Computed values

[DFT-PBE] Ni in Im-3m, #229 (remark: doubtful: the cell is unstable against strain in DFT): C11 = 143.5 GPa, C12 = 219.9 GPa, C44 = 156.7 GPa